Q: What does DFT (PBEsol) give for Al diffusion along the Σ11 (113)[1-10] symmetric tilt grain boundary in fcc Cu (remark: the same calculation in r2SCAN missed its lab check)?
A: The energy of Al in the substitutional position above its ground-state configuration there is 0.00 eV, the relative stability of the Al_Cu–V_Cu pair (energy above the most stable Al state there) is 1.03 eV and the Al interstitial(cy) energy relative to the Al ground-state configuration there is 2.10 eV.